Simulation summary

Task: estimate the HSE06-D3(BJ)//r²SCAN+rVV10 result for a neutral Ge atom on Si's site in hydrogen-covered silicon (111) surface (surface supercell of 1.15 nm²) (remark: r2SCAN+rVV10 missed its lab check).
Answer: segregation energy from the eighth atomic layer to the top atomic layer (negative if favourable) 0.12 eV, segregation energy from the eighth atomic layer to the second atomic layer (negative if favourable) 0.01 eV, segregation energy from the eighth atomic layer to the third atomic layer (negative if favourable) 0.00 eV and segregation energy from the eighth atomic layer to the fourth atomic layer (negative if favourable) 0.00 eV

Task: estimate the r²SCAN+rVV10 result for a neutral As atom on Si's site in hydrogen-covered silicon (111) surface (surface supercell of 1.15 nm²) (remark: this method missed its lab check).
Answer: segregation energy from the eighth atomic layer to the top atomic layer (negative if favourable) 0.38 eV, segregation energy from the eighth atomic layer to the second atomic layer (negative if favourable) 0.06 eV, segregation energy from the eighth atomic layer to the third atomic layer (negative if favourable) 0.06 eV, segregation energy from the eighth atomic layer to the fourth atomic layer (negative if favourable) 0.02 eV and segregation energy from the eighth atomic layer to the top atomic layer, with that site's H gone to the gas as ½ H2 (negative if favourable) -0.70 eV